First-principles data

Crystal, System, Functional, Remark, Result
hydroxylated α-cristobalite SiO₂(101) with 4.9 single silanols per nm², "reaction O-Ta(NMe2)4* + H → O-Ta(NMe2)3* + HNMe2 (ligand's removal by a hydrogen atom; following O-H* + Ta(NMe2)5 → O-Ta(NMe2)4* + HNMe2; the grafted Ta is bonded to one O of the surface), 1.63 nm² cell", rev-vdW-DF2//r2SCAN+rVV10, not checked against measurements; an electron probably moves on adsorption; the surface has already gained unpaired spins, ΔE‡ (from the adsorbed state) 0.31 eV
"Cl-terminated Si(100)-(2×1), one Cl per dimer atom", "etch step (*Si)SiCl3 + Cl(g) → *Si• + SiCl4(g) (Cl• breaking the last Si-Si back bond; once the site has reacted with 2 Cl2), 1.18 nm² cell", RPBE//r2SCAN+rVV10, r2SCAN+rVV10 missed its lab check on barriers; includes the strain of a crowded layer; semilocal DFT tends to lower or remove radicals' barriers, barrier height measured from the adsorbed state 0.48 eV